Relaxed structures from a DFT study of interstitial F at the (10-12) twin boundary in WC-type TaN

They can include metastable forms and reference structures, such as a clean host or a free molecule. Learned potentials proposed many of the starting structures, and made any amorphous part.

A periodic cell (1 F, 64 N and 64 Ta atoms), relaxed in r2SCAN:
129
Lattice="11.746 0 0 -5.873 10.1724 0 0 0 11.539" pbc="T T T"
F 6.584 0.427 1.432
Ta -0.721 1.274 1.431
Ta 2.144 1.274 1.431
Ta 4.93 1.382 1.43
Ta 8.238 1.382 1.431
Ta -2.208 3.849 1.431
Ta 0.711 3.818 1.431
Ta 3.631 3.849 1.431
Ta 6.584 3.833 1.431
Ta -0.776 6.33 1.431
Ta 2.198 6.33 1.431
Ta 5.122 6.364 1.431
Ta 8.047 6.364 1.431
Ta 0.711 8.689 1.431
Ta -2.238 8.896 1.431
Ta 3.661 8.896 1.431
Ta 6.584 8.897 1.431
N 0.711 2.123 2.882
N 3.616 2.14 2.883
N 9.552 2.14 2.883
N 6.584 2.208 2.918
N -0.756 4.665 2.882
N 2.179 4.665 2.882
N 5.117 4.675 2.875
N 8.052 4.675 2.875
N -2.234 7.204 2.875
N 0.711 7.172 2.882
N 3.656 7.204 2.875
N 6.584 7.208 2.875
N -3.702 9.746 2.875
N -0.832 9.708 2.918
N 2.254 9.708 2.918
N 5.124 9.746 2.875
Ta 2.172 1.274 4.323
Ta 5.114 1.276 4.314
Ta 8.055 1.276 4.314
Ta 10.996 1.274 4.323
Ta 0.711 3.818 4.321
Ta 3.645 3.824 4.323
Ta 6.584 3.827 4.324
Ta 9.524 3.824 4.323
Ta -0.761 6.355 4.323
Ta 2.184 6.355 4.323
Ta 5.118 6.362 4.318
Ta 8.051 6.362 4.318
Ta -2.234 8.899 4.324
Ta 0.711 8.901 4.314
Ta 3.656 8.899 4.324
Ta 6.584 8.902 4.318
N 0.711 2.123 5.76
N 3.648 2.122 5.757
N 6.584 2.121 5.756
N 9.52 2.122 5.757
N -0.756 4.665 5.76
N 2.179 4.665 5.76
N 5.113 4.666 5.761
N 8.055 4.666 5.761
N -2.225 7.205 5.761
N 0.711 7.209 5.757
N 3.647 7.205 5.761
N 6.584 7.208 5.761
N -3.696 9.753 5.761
N -0.756 9.752 5.756
N 2.179 9.752 5.756
N 5.118 9.753 5.761
Ta 2.18 1.274 7.2
Ta 5.116 1.274 7.2
Ta 8.052 1.274 7.2
Ta 10.988 1.274 7.2
Ta 0.711 3.818 7.2
Ta 3.648 3.817 7.2
Ta 6.584 3.818 7.2
Ta 9.52 3.817 7.2
Ta -0.757 6.362 7.2
Ta 2.179 6.362 7.2
Ta 5.116 6.361 7.2
Ta 8.053 6.361 7.2
Ta -2.226 8.904 7.2
Ta 0.711 8.904 7.2
Ta 3.648 8.904 7.2
Ta 6.584 8.904 7.2
N 0.711 2.123 8.64
N 3.648 2.122 8.643
N 6.584 2.121 8.645
N 9.52 2.122 8.643
N -0.756 4.665 8.64
N 2.179 4.665 8.64
N 5.113 4.666 8.639
N 8.056 4.666 8.639
N -2.225 7.205 8.639
N 0.711 7.209 8.643
N 3.648 7.205 8.639
N 6.584 7.208 8.64
N -3.696 9.753 8.639
N -0.756 9.752 8.645
N 2.179 9.752 8.645
N 5.119 9.753 8.639
Ta 2.172 1.274 10.078
Ta 5.114 1.276 10.086
Ta 8.055 1.276 10.086
Ta 10.996 1.274 10.078
Ta 0.711 3.818 10.079
Ta 3.645 3.824 10.078
Ta 6.584 3.827 10.077
Ta 9.524 3.824 10.078
Ta -0.761 6.355 10.078
Ta 2.184 6.355 10.078
Ta 5.118 6.362 10.082
Ta 8.051 6.362 10.082
Ta -2.234 8.899 10.077
Ta 0.711 8.901 10.086
Ta 3.656 8.899 10.077
Ta 6.584 8.902 10.082
N 0.711 2.123 11.519
N 3.616 2.14 11.518
N 9.553 2.14 11.518
N 6.584 2.208 11.482
N -0.756 4.665 11.519
N 2.179 4.665 11.519
N 5.117 4.675 11.526
N 8.052 4.675 11.526
N -2.234 7.204 11.526
N 0.711 7.172 11.518
N 3.656 7.204 11.526
N 6.584 7.208 11.525
N -3.702 9.746 11.526
N -0.831 9.709 11.482
N 2.254 9.709 11.482
N 5.124 9.746 11.526

A periodic cell (1 F, 88 N and 88 Ta atoms), relaxed in r2SCAN with the first 24 atoms held:
177
Lattice="5.873 5.8473 0 -5.873 5.8473 0 0 0 28.5803" pbc="T T T"
N 0 0.458 0.198
Ta -4.405 4.554 0.207
Ta -1.468 4.554 0.207
Ta 1.468 4.554 0.207
Ta 4.405 4.554 0.207
N -2.937 6.305 0.198
N 0 6.305 0.198
N 2.937 6.305 0.198
N -2.936 3.952 1.612
N 0 3.952 1.612
N 2.936 3.952 1.612
N 0 9.799 1.612
Ta 0 1.854 1.79
Ta -2.937 7.701 1.79
Ta 0 7.701 1.79
Ta 2.937 7.701 1.79
N -4.405 5.144 26.833
N -1.468 5.144 26.833
N 1.468 5.143 26.833
N 4.405 5.144 26.833
Ta -4.405 7.285 27.566
Ta -1.468 7.285 27.566
Ta 1.468 7.285 27.566
Ta 4.405 7.285 27.566
N -4.405 6.337 2.818
N -1.468 6.337 2.818
N 1.468 6.337 2.818
N 4.405 6.337 2.818
Ta -1.468 4.138 3.143
Ta 1.468 4.138 3.143
Ta -1.468 9.985 3.143
Ta 1.468 9.985 3.143
N 0 2.697 4.001
N -2.937 8.544 4.001
N 0 8.544 4
N 2.937 8.544 4.001
Ta 0 0.531 4.376
Ta -2.936 6.378 4.377
Ta 0 6.378 4.377
Ta 2.937 6.378 4.377
N -4.405 4.923 5.233
N -1.469 4.923 5.235
N 1.468 4.923 5.235
N 4.404 4.923 5.234
Ta -1.469 8.59 5.649
Ta 1.469 8.59 5.649
Ta -1.468 2.743 5.65
Ta 1.468 2.743 5.65
N 0 1.292 6.489
N -2.937 7.138 6.488
N 0 7.137 6.487
N 2.937 7.138 6.488
Ta -2.937 4.958 6.899
Ta 0 4.958 6.899
Ta 2.936 4.958 6.898
Ta 0 10.809 6.895
N -1.469 3.51 7.747
N 1.468 3.51 7.747
N -1.471 9.359 7.741
N 1.47 9.359 7.741
Ta -4.404 7.174 8.153
Ta -1.469 7.173 8.151
Ta 1.468 7.173 8.151
Ta 4.403 7.174 8.153
N -2.937 5.723 8.993
N 0 5.721 8.992
N 2.936 5.723 8.993
N 0 11.578 8.992
Ta -2.938 3.538 9.415
Ta -0.001 3.54 9.417
Ta 2.937 3.538 9.415
Ta 0 9.394 9.399
N -1.455 7.951 10.235
N 1.454 7.951 10.235
N -1.471 2.095 10.25
N 1.47 2.095 10.25
Ta -1.468 5.747 10.65
Ta 1.467 5.748 10.65
Ta -4.404 5.754 10.656
Ta 4.403 5.754 10.656
N -2.939 4.311 11.537
N 0 4.315 11.531
N 2.938 4.31 11.537
N -0.001 10.185 11.474
Ta 0 2.126 11.924
Ta -2.939 7.968 11.937
Ta -0.001 8.007 11.899
Ta 2.937 7.968 11.937
N -1.457 6.58 12.545
N 1.456 6.58 12.545
N -4.438 6.534 12.594
N 4.437 6.534 12.594
Ta -4.337 4.384 13.235
Ta 4.337 4.384 13.235
Ta -1.464 4.421 13.277
Ta 1.462 4.421 13.277
N -0.001 8.927 13.832
Ta -1.535 1.574 14.443
Ta 1.535 1.573 14.443
N -2.953 5.413 14.503
N 0 5.42 14.51
N 2.952 5.412 14.502
Ta -1.47 7.116 14.521
Ta 1.47 7.115 14.521
F -0.001 11.369 14.658
N 0 1.896 15.875
N -2.918 7.757 15.924
N 2.918 7.757 15.924
N 0 7.654 16.003
Ta -2.922 4.022 16.099
Ta 0 4.009 16.095
Ta 2.922 4.021 16.1
Ta 0 9.746 16.144
N -4.415 5.327 17.122
N 4.415 5.327 17.122
N -1.473 5.354 17.134
N 1.473 5.354 17.134
Ta -1.458 1.694 17.426
Ta 1.458 1.694 17.426
Ta -1.481 7.544 17.469
Ta 1.481 7.544 17.469
N -2.929 3.141 18.312
N 0 3.138 18.297
N 2.929 3.141 18.312
N 0 8.993 18.293
Ta -2.944 5.305 18.692
Ta 0 5.307 18.692
Ta 2.944 5.305 18.692
Ta 0 11.156 18.692
N -4.408 6.762 19.537
N -1.47 6.764 19.547
N 1.47 6.764 19.547
N 4.408 6.762 19.537
Ta -1.467 3.095 19.953
Ta 1.466 3.095 19.953
Ta -1.473 8.946 19.964
Ta 1.473 8.946 19.964
N -2.936 4.549 20.795
N 0 4.548 20.793
N 2.936 4.549 20.795
N 0 10.398 20.795
Ta 0 0.884 21.206
Ta -2.938 6.732 21.208
Ta 0 6.732 21.209
Ta 2.938 6.732 21.208
N -1.468 2.334 22.05
N 1.468 2.334 22.05
N -1.468 8.18 22.053
N 1.468 8.18 22.053
Ta -4.405 4.517 22.461
Ta -1.468 4.516 22.459
Ta 1.468 4.516 22.459
Ta 4.405 4.517 22.461
N 0 0.121 23.298
N -2.937 5.968 23.297
N 0 5.968 23.298
N 2.937 5.968 23.298
Ta 0 2.309 23.722
Ta -2.937 8.156 23.723
Ta 0 8.156 23.723
Ta 2.937 8.156 23.723
N -1.468 3.749 24.55
N 1.468 3.749 24.55
N -1.469 9.596 24.551
N 1.468 9.596 24.551
Ta -4.405 5.944 24.957
Ta -1.468 5.944 24.956
Ta 1.468 5.944 24.956
Ta 4.405 5.944 24.957
N 0 1.535 25.834
N -2.937 7.382 25.834
N 0 7.382 25.834
N 2.936 7.382 25.834
Ta -2.937 3.706 26.251
Ta 0 3.706 26.251
Ta 2.937 3.706 26.251
Ta 0 9.553 26.252

A periodic cell (88 N and 88 Ta atoms), relaxed in r2SCAN with the first 24 atoms held:
176
Lattice="5.873 5.8473 0 -5.873 5.8473 0 0 0 28.5803" pbc="T T T"
N 0 0.458 0.198
Ta -4.405 4.554 0.207
Ta -1.468 4.554 0.207
Ta 1.468 4.554 0.207
Ta 4.405 4.554 0.207
N -2.937 6.305 0.198
N 0 6.305 0.198
N 2.937 6.305 0.198
N -2.936 3.952 1.612
N 0 3.952 1.612
N 2.936 3.952 1.612
N 0 9.799 1.612
Ta 0 1.854 1.79
Ta -2.937 7.701 1.79
Ta 0 7.701 1.79
Ta 2.937 7.701 1.79
N -4.405 5.144 26.833
N -1.468 5.144 26.833
N 1.468 5.143 26.833
N 4.405 5.144 26.833
Ta -4.405 7.285 27.566
Ta -1.468 7.285 27.566
Ta 1.468 7.285 27.566
Ta 4.405 7.285 27.566
N -4.405 6.338 2.821
N -1.469 6.338 2.821
N 1.468 6.338 2.821
N 4.405 6.338 2.821
Ta -1.468 4.138 3.146
Ta 1.468 4.138 3.146
Ta -1.468 9.985 3.146
Ta 1.468 9.985 3.146
N 0 2.698 4.005
N -2.937 8.545 4.005
N 0 8.544 4.004
N 2.937 8.545 4.005
Ta 0 0.532 4.381
Ta -2.937 6.379 4.381
Ta 0 6.378 4.381
Ta 2.937 6.379 4.381
N -4.405 4.923 5.238
N -1.469 4.923 5.239
N 1.468 4.923 5.239
N 4.404 4.923 5.238
Ta -1.468 2.743 5.656
Ta 1.468 2.743 5.656
Ta -1.469 8.591 5.655
Ta 1.469 8.591 5.655
N 0 1.292 6.495
N -2.938 7.138 6.494
N 0 7.137 6.493
N 2.937 7.138 6.494
Ta -2.937 4.958 6.906
Ta 0 4.957 6.907
Ta 2.936 4.958 6.906
Ta 0 10.808 6.902
N -1.472 9.358 7.748
N 1.471 9.358 7.748
N -1.468 3.509 7.755
N 1.467 3.51 7.755
Ta -4.405 7.174 8.161
Ta -1.469 7.173 8.159
Ta 1.468 7.173 8.159
Ta 4.404 7.174 8.161
N -2.934 5.724 8.999
N 0 5.721 9
N 2.933 5.724 8.999
N 0 11.575 8.998
Ta -2.937 3.536 9.427
Ta -0.001 3.537 9.429
Ta 2.936 3.536 9.427
Ta -0.001 9.391 9.409
N -1.46 7.952 10.246
N 1.459 7.953 10.246
N -1.471 2.096 10.263
N 1.47 2.096 10.263
Ta -4.402 5.75 10.663
Ta -1.468 5.748 10.658
Ta 1.466 5.748 10.659
Ta 4.4 5.75 10.663
N -2.93 4.317 11.541
N 0 4.318 11.54
N 2.929 4.317 11.541
N -0.001 10.176 11.498
Ta -0.001 8 11.913
Ta -0.001 2.129 11.959
Ta -2.947 7.974 11.96
Ta 2.945 7.973 11.96
N -4.434 6.524 12.569
N 4.433 6.524 12.569
N -1.461 6.581 12.552
N 1.46 6.582 12.552
Ta -4.397 4.397 13.27
Ta -1.472 4.417 13.28
Ta 1.471 4.417 13.28
Ta 4.396 4.397 13.269
N -0.001 8.902 13.867
N -2.92 5.417 14.501
N -0.001 5.418 14.504
N 2.919 5.416 14.501
Ta -1.471 7.11 14.524
Ta 1.471 7.112 14.523
Ta -4.378 7.184 14.49
Ta 4.378 7.182 14.49
N 0 1.861 15.889
N -2.928 7.748 15.917
N 2.927 7.748 15.917
N -0.001 7.671 15.992
Ta 0 9.807 16.023
Ta -2.908 4.016 16.088
Ta 0 3.988 16.083
Ta 2.907 4.016 16.088
N -4.42 5.342 17.093
N 4.42 5.342 17.093
N -1.47 5.359 17.124
N 1.469 5.359 17.124
Ta -1.461 1.704 17.433
Ta 1.46 1.704 17.433
Ta -1.476 7.557 17.456
Ta 1.475 7.557 17.456
N 0 3.144 18.294
N -2.936 3.153 18.298
N 2.935 3.153 18.298
N 0 8.988 18.302
Ta -2.944 5.313 18.678
Ta 0 5.312 18.682
Ta 2.944 5.313 18.678
Ta -0.001 11.157 18.668
N -4.408 6.768 19.529
N -1.469 6.77 19.536
N 1.469 6.77 19.536
N 4.407 6.768 19.529
Ta -1.468 3.103 19.948
Ta 1.468 3.103 19.948
Ta -1.47 8.953 19.954
Ta 1.47 8.953 19.954
N -2.937 4.556 20.788
N 0 4.554 20.788
N 2.936 4.556 20.788
N 0 10.403 20.786
Ta 0 0.887 21.197
Ta -2.938 6.736 21.2
Ta 0 6.737 21.201
Ta 2.937 6.736 21.2
N -1.468 2.337 22.044
N 1.468 2.337 22.044
N -1.468 8.184 22.047
N 1.468 8.184 22.047
Ta -4.405 4.522 22.455
Ta -1.469 4.521 22.454
Ta 1.468 4.521 22.454
Ta 4.405 4.522 22.455
N 0 0.124 23.293
N -2.937 5.971 23.293
N 0 5.971 23.294
N 2.936 5.971 23.293
Ta 0 2.311 23.717
Ta -2.937 8.159 23.718
Ta 0 8.159 23.718
Ta 2.937 8.159 23.718
N -1.468 3.751 24.547
N 1.468 3.751 24.547
N -1.468 9.598 24.547
N 1.468 9.598 24.547
Ta -4.405 5.946 24.954
Ta -1.468 5.946 24.954
Ta 1.468 5.946 24.954
Ta 4.405 5.946 24.954
N 0 1.536 25.831
N -2.937 7.383 25.832
N 0 7.383 25.832
N 2.936 7.383 25.832
Ta -2.937 3.707 26.249
Ta 0 3.706 26.248
Ta 2.937 3.706 26.249
Ta 0 9.554 26.249

A periodic cell (1 F, 88 N and 88 Ta atoms), relaxed in r2SCAN with the first 24 atoms held:
177
Lattice="5.873 5.8473 0 -5.873 5.8473 0 0 0 28.5803" pbc="T T T"
N 0 0.458 0.198
Ta -4.405 4.554 0.207
Ta -1.468 4.554 0.207
Ta 1.468 4.554 0.207
Ta 4.405 4.554 0.207
N -2.937 6.305 0.198
N 0 6.305 0.198
N 2.937 6.305 0.198
N -2.936 3.952 1.612
N 0 3.952 1.612
N 2.936 3.952 1.612
N 0 9.799 1.612
Ta 0 1.854 1.79
Ta -2.937 7.701 1.79
Ta 0 7.701 1.79
Ta 2.937 7.701 1.79
N -4.405 5.144 26.833
N -1.468 5.144 26.833
N 1.468 5.143 26.833
N 4.405 5.144 26.833
Ta -4.405 7.285 27.566
Ta -1.468 7.285 27.566
Ta 1.468 7.285 27.566
Ta 4.405 7.285 27.566
N -4.405 6.336 2.815
N -1.469 6.336 2.815
N 1.468 6.336 2.814
N 4.405 6.336 2.815
Ta -1.468 4.137 3.141
Ta 1.468 4.137 3.141
Ta -1.468 9.984 3.141
Ta 1.468 9.985 3.14
N 0 2.694 3.997
N -2.937 8.542 3.997
N 0 8.542 3.996
N 2.937 8.542 3.996
Ta 0 0.529 4.373
Ta -2.937 6.376 4.373
Ta 0 6.377 4.372
Ta 2.937 6.377 4.372
N -4.405 4.921 5.23
N -1.469 4.921 5.229
N 1.468 4.92 5.229
N 4.405 4.921 5.229
Ta -1.468 2.741 5.645
Ta 1.468 2.74 5.646
Ta -1.468 8.588 5.645
Ta 1.468 8.589 5.643
N 0 1.288 6.483
N -2.937 7.135 6.483
N -0.002 7.137 6.479
N 2.938 7.137 6.479
Ta -2.937 4.956 6.893
Ta -0.001 4.956 6.889
Ta 2.937 4.956 6.889
Ta 0 10.803 6.893
N -1.469 3.507 7.737
N 1.468 3.506 7.738
N -1.469 9.354 7.737
N 1.468 9.356 7.737
Ta -4.405 7.169 8.15
Ta -1.471 7.171 8.145
Ta 1.468 7.177 8.135
Ta 4.406 7.171 8.145
N -2.938 5.72 8.987
N -0.007 5.723 8.972
N 2.943 5.723 8.972
N 0.001 11.567 8.987
Ta -2.936 3.534 9.408
Ta -0.002 3.533 9.404
Ta 2.938 3.533 9.404
Ta -0.001 9.381 9.408
N -1.464 2.092 10.241
N 1.468 2.092 10.242
N -1.473 7.939 10.241
N 1.468 7.947 10.231
Ta -1.472 5.746 10.644
Ta 4.407 5.746 10.644
Ta 1.468 5.765 10.596
Ta -4.405 5.742 10.651
N -2.937 4.3 11.519
N 0.003 4.328 11.482
N 2.934 4.328 11.482
N 0 10.147 11.519
Ta 0.005 2.135 11.95
Ta -2.943 7.982 11.949
Ta -0.006 7.972 11.937
Ta 2.941 7.972 11.937
N -4.405 6.533 12.54
N -1.473 6.541 12.537
N 1.468 6.539 12.503
N 4.409 6.541 12.537
Ta 1.468 4.49 13.105
Ta 1.468 10.202 13.236
Ta -1.468 4.392 13.264
Ta 4.404 4.392 13.264
N -2.935 5.349 14.503
N -0.003 5.386 14.489
N 2.939 5.386 14.489
Ta -1.462 7.131 14.499
Ta 1.467 7.1 14.502
Ta 4.397 7.131 14.499
N -0.002 11.196 14.503
Ta -4.406 6.9 14.553
F 1.468 3.358 14.808
N -0.017 1.858 15.929
N -2.921 7.705 15.929
N 0.003 7.713 15.911
N 2.932 7.713 15.911
Ta -2.943 3.962 16.105
Ta 0.005 9.809 16.105
Ta -0.081 3.991 16.169
Ta 3.016 3.991 16.169
N -1.477 5.329 17.14
N 1.468 5.342 17.137
N 4.412 5.329 17.14
N -4.405 5.358 17.113
Ta -1.477 1.689 17.458
Ta 1.467 1.702 17.469
Ta -1.461 7.536 17.458
Ta 1.467 7.538 17.452
N -2.942 3.136 18.314
N -0.008 3.142 18.313
N 2.944 3.141 18.313
N 0.004 8.983 18.314
Ta -2.94 5.307 18.694
Ta 0 5.309 18.705
Ta 2.935 5.309 18.705
Ta 0.002 11.155 18.694
N -4.405 6.764 19.551
N -1.469 6.763 19.553
N 1.468 6.763 19.55
N 4.405 6.763 19.553
Ta -1.472 3.096 19.966
Ta 1.468 3.097 19.966
Ta -1.466 8.943 19.966
Ta 1.468 8.943 19.962
N -2.938 4.549 20.8
N -0.001 4.549 20.804
N 2.937 4.549 20.804
N 0.001 10.397 20.8
Ta 0 0.883 21.213
Ta -2.937 6.731 21.213
Ta -0.001 6.731 21.215
Ta 2.936 6.731 21.215
N -1.468 2.333 22.058
N 1.468 2.333 22.057
N -1.469 8.18 22.058
N 1.468 8.181 22.058
Ta -4.405 4.516 22.464
Ta -1.469 4.516 22.465
Ta 1.468 4.517 22.466
Ta 4.405 4.516 22.465
N 0 0.12 23.302
N -2.937 5.968 23.302
N -0.001 5.967 23.303
N 2.937 5.967 23.303
Ta 0 2.308 23.726
Ta -2.937 8.156 23.727
Ta 0 8.156 23.727
Ta 2.936 8.156 23.727
N -1.469 3.748 24.554
N 1.468 3.748 24.555
N -1.468 9.596 24.554
N 1.468 9.596 24.554
Ta -4.405 5.944 24.958
Ta -1.468 5.944 24.959
Ta 1.468 5.944 24.959
Ta 4.405 5.944 24.959
N 0 1.534 25.836
N -2.937 7.382 25.836
N 0 7.382 25.837
N 2.936 7.382 25.837
Ta -2.937 3.706 26.254
Ta 0 3.705 26.253
Ta 2.937 3.705 26.253
Ta 0 9.553 26.253

A periodic cell (1 F, 88 N and 88 Ta atoms), relaxed in r2SCAN with the first 24 atoms held:
177
Lattice="5.873 5.8473 0 -5.873 5.8473 0 0 0 28.5803" pbc="T T T"
N 0 0.458 0.198
Ta -4.405 4.554 0.207
Ta -1.468 4.554 0.207
Ta 1.468 4.554 0.207
Ta 4.405 4.554 0.207
N -2.937 6.305 0.198
N 0 6.305 0.198
N 2.937 6.305 0.198
N -2.936 3.952 1.612
N 0 3.952 1.612
N 2.936 3.952 1.612
N 0 9.799 1.612
Ta 0 1.854 1.79
Ta -2.937 7.701 1.79
Ta 0 7.701 1.79
Ta 2.937 7.701 1.79
N -4.405 5.144 26.833
N -1.468 5.144 26.833
N 1.468 5.143 26.833
N 4.405 5.144 26.833
Ta -4.405 7.285 27.566
Ta -1.468 7.285 27.566
Ta 1.468 7.285 27.566
Ta 4.405 7.285 27.566
N -4.405 6.334 2.817
N -1.469 6.335 2.816
N 1.468 6.335 2.816
N 4.405 6.334 2.817
Ta -1.468 4.135 3.142
Ta 1.468 4.135 3.142
Ta -1.468 9.982 3.143
Ta 1.468 9.982 3.143
N 0 2.692 3.998
N -2.937 8.539 3.999
N 0 8.539 3.999
N 2.936 8.539 3.999
Ta 0 0.525 4.375
Ta -2.937 6.373 4.375
Ta 0 6.374 4.374
Ta 2.937 6.373 4.375
N -4.405 4.916 5.233
N -1.469 4.917 5.232
N 1.468 4.917 5.232
N 4.404 4.916 5.233
Ta -1.469 2.736 5.647
Ta 1.468 2.736 5.647
Ta -1.468 8.583 5.649
Ta 1.468 8.583 5.649
N 0 1.282 6.486
N -2.937 7.13 6.486
N 0 7.131 6.486
N 2.937 7.13 6.486
Ta -2.938 4.949 6.896
Ta 2.937 4.949 6.896
Ta 0 4.953 6.892
Ta 0 10.796 6.899
N -1.472 3.501 7.738
N 1.471 3.501 7.738
N -1.469 9.347 7.745
N 1.468 9.347 7.745
Ta -4.405 7.161 8.147
Ta 4.404 7.161 8.147
Ta -1.47 7.165 8.15
Ta 1.469 7.165 8.15
N -2.941 5.711 8.991
N 0 5.719 8.989
N 2.94 5.711 8.991
N 0 11.555 8.99
Ta -2.939 3.526 9.415
Ta 0 3.536 9.393
Ta 2.938 3.526 9.415
Ta -0.001 9.371 9.414
N -1.459 2.08 10.232
N 1.458 2.081 10.232
N -1.477 7.928 10.249
N 1.476 7.928 10.249
Ta -1.475 5.739 10.643
Ta 1.473 5.739 10.643
Ta -4.408 5.735 10.657
Ta 4.407 5.735 10.657
N -2.949 4.303 11.526
N -0.001 4.318 11.497
N 2.948 4.303 11.525
N 0 10.131 11.512
Ta -0.001 2.116 11.823
Ta -0.001 7.943 11.938
Ta -2.942 7.969 11.968
Ta 2.941 7.969 11.968
N -1.478 6.527 12.545
N 1.477 6.527 12.545
N -4.435 6.573 12.58
N 4.434 6.573 12.581
Ta -1.431 10.199 13.239
Ta 1.43 10.199 13.239
Ta -1.534 4.455 13.258
Ta 1.533 4.455 13.258
F -0.001 3.027 13.703
N -2.932 5.343 14.502
N 2.931 5.343 14.502
N -0.001 5.391 14.515
Ta -1.445 7.155 14.499
Ta 1.444 7.155 14.499
N 0 11.166 14.523
Ta -4.33 6.883 14.615
Ta 4.329 6.882 14.616
N 0 1.872 15.879
N -2.926 7.704 15.925
N -0.001 7.72 15.928
N 2.925 7.704 15.925
Ta -2.936 3.953 16.109
Ta 0 4.018 16.146
Ta 2.935 3.953 16.109
Ta 0 9.806 16.112
N -1.471 5.346 17.132
N 1.471 5.346 17.132
N -4.402 5.374 17.093
N 4.402 5.374 17.093
Ta -1.466 1.72 17.462
Ta 1.465 1.72 17.462
Ta -1.466 7.544 17.457
Ta 1.465 7.544 17.457
N -2.941 3.15 18.305
N 2.941 3.15 18.305
N 0 3.156 18.307
N 0 9 18.304
Ta -2.939 5.319 18.685
Ta -0.001 5.318 18.699
Ta 2.938 5.319 18.685
Ta -0.001 11.171 18.678
N -4.407 6.773 19.542
N -1.47 6.772 19.547
N 1.47 6.772 19.547
N 4.407 6.773 19.542
Ta -1.471 3.107 19.962
Ta 1.47 3.108 19.961
Ta -1.467 8.956 19.957
Ta 1.466 8.956 19.957
N -2.938 4.559 20.795
N 0 4.558 20.8
N 2.938 4.559 20.795
N 0 10.407 20.792
Ta 0 0.892 21.206
Ta -2.937 6.739 21.207
Ta 0 6.74 21.21
Ta 2.937 6.739 21.207
N -1.469 2.34 22.052
N 1.468 2.34 22.052
N -1.468 8.188 22.052
N 1.468 8.188 22.052
Ta -4.405 4.523 22.46
Ta -1.469 4.524 22.462
Ta 1.469 4.524 22.462
Ta 4.405 4.523 22.46
N 0 0.126 23.298
N -2.937 5.973 23.298
N 0 5.973 23.299
N 2.937 5.974 23.298
Ta 0 2.313 23.723
Ta -2.936 8.161 23.723
Ta 0 8.161 23.723
Ta 2.936 8.161 23.723
N -1.469 3.752 24.551
N 1.468 3.752 24.551
N -1.468 9.6 24.551
N 1.468 9.6 24.551
Ta -4.405 5.947 24.957
Ta -1.468 5.948 24.957
Ta 1.468 5.947 24.957
Ta 4.405 5.947 24.957
N 0 1.537 25.834
N -2.937 7.384 25.834
N 0 7.384 25.834
N 2.936 7.384 25.834
Ta -2.937 3.707 26.252
Ta 0 3.707 26.252
Ta 2.937 3.707 26.252
Ta 0 9.555 26.252
